{"compound": "Ca4Cr3VO16", "space_group": "C222, No. 21", "method": "r2SCAN+U", "energy of formation [eV/atom]": -2.46}
{"compound": "HfPdGe", "space_group": "F-43m, No. 216", "method": "r²SCAN", "energy of formation [eV/atom]": -0.78}